Simulation summary

r²SCAN with HSE06 band edges run on MgNa₂Si₅O₁₂ pyroxene, vacant Na site (Va_{Na}), 2e site (0, 0.05, 0.25) (remark: further charges may be stable) finished: ZPL (e⁻ capture at q = 0) = 5.20 eV, reorganization energy for electron capture by the q = 0 defect = 1.78 eV, average phonon energy for electron capture in charge state 0 = 71 meV, lower bound on the HR factor for electron capture at charge 0 = 24.9, classical activation energy for non-radiative electron capture by a centre of charge 0 = 1.65 eV, Eem (radiative e⁻ capture, initial charge 0) = 3.43 eV
r²SCAN with HSE06 band edges run on Sr₂TiO₉P₂ (Cc), Li-for-Sr substitution (Li_{Sr}), site 4a: 0 0.38 0.5 (remark: further charges may be stable) finished: ZPL (e⁻ capture at q = 0) = 3.16 eV, reorganization energy for electron capture by the q = 0 defect = 1.38 eV, average phonon energy for electron capture in charge state 0 = 77 meV, lower bound on the HR factor for electron capture at charge 0 = 17.9, classical activation energy for non-radiative electron capture by a centre of charge 0 = 0.57 eV, Eem (radiative e⁻ capture, initial charge 0) = 1.78 eV
r²SCAN with HSE06 band edges run on monoclinic HfO₂, P-for-Hf substitution (P_{Hf}) finished: ZPL (e⁻ capture at q = 0) = 3.02 eV, reorganization energy for electron capture by the q = 0 defect = 1.42 eV, average phonon energy for electron capture in charge state 0 = 87 meV, lower bound on the HR factor for electron capture at charge 0 = 16.4, classical activation energy for non-radiative electron capture by a centre of charge 0 = 0.46 eV, Eem (radiative e⁻ capture, initial charge 0) = 1.61 eV
r²SCAN with HSE06 band edges run on CuAu-ordered Ga₀.₅Al₀.₅As, vacant Ga site (Va_{Ga}) (remark: further charges may be stable) finished: zero-phonon transition energy for hole capture by the q = -3 defect = 1.16 eV, relaxation energy E_rel (hole capture, initial charge -3) = 0.11 eV, average phonon energy for hole capture in charge state -3 = 23 meV, lower bound on the Huang–Rhys factor S for hole capture in charge state -3 = 4.9, classical hole capture barrier (q = -3) = 2.41 eV, peak photon energy emitted if hole capture by the -3 charge state is radiative = 1.05 eV
r²SCAN with HSE06 band edges run on rutile GeO₂ (P4₂/mnm), Si-for-Ge substitution (Si_{Ge}) finished: ZPL (e⁻ capture at q = +1) = 3.52 eV, reorganization energy for electron capture by the q = +1 defect = 0.79 eV, average phonon energy for electron capture in charge state +1 = 74 meV, lower bound on the HR factor for electron capture at charge +1 = 10.6, classical activation energy for non-radiative electron capture by a centre of charge +1 = 2.35 eV, Eem (radiative e⁻ capture, initial charge +1) = 2.73 eV
r²SCAN with HSE06 band edges run on SnMg₆O₈ (Fm3̄m), Li-for-Mg substitution (Li_{Mg}) (remark: further charges may be stable; The perfect crystal gains by a distortion that a defect or a carrier set off in another calculation, so it is probably unstable at 0 K, and these numbers are for the undistorted form) finished: ZPL (e⁻ capture at q = 0) = 4.24 eV, reorganization energy for electron capture by the q = 0 defect = 1.26 eV, average phonon energy for electron capture in charge state 0 = 61 meV, lower bound on the HR factor for electron capture at charge 0 = 20.7, classical activation energy for non-radiative electron capture by a centre of charge 0 = 1.75 eV, Eem (radiative e⁻ capture, initial charge 0) = 2.98 eV
r²SCAN+rVV10 with HSE06 band edges run on Au₂O₇Se₂ (Pba2), Cl-for-O substitution (Cl_{O}), site 2a: 0 0 0.69 finished: zero-phonon transition energy for hole capture by the q = 0 defect = 1.90 eV, relaxation energy E_rel (hole capture, initial charge 0) = 0.40 eV, average phonon energy for hole capture in charge state 0 = 62 meV, lower bound on the Huang–Rhys factor S for hole capture in charge state 0 = 6.5, classical hole capture barrier (q = 0) = 1.40 eV, peak photon energy emitted if hole capture by the 0 charge state is radiative = 1.50 eV
r²SCAN with HSE06 band edges run on TbTaO4 (C2/c), Tb vacancy finished: ZPL (e⁻ capture at q = -2) = 4.32 eV, reorganization energy for electron capture by the q = -2 defect = 1.31 eV, average phonon energy for electron capture in charge state -2 = 46 meV, lower bound on the HR factor for electron capture at charge -2 = 28.7, classical activation energy for non-radiative electron capture by a centre of charge -2 = 1.73 eV, Eem (radiative e⁻ capture, initial charge -2) = 3.01 eV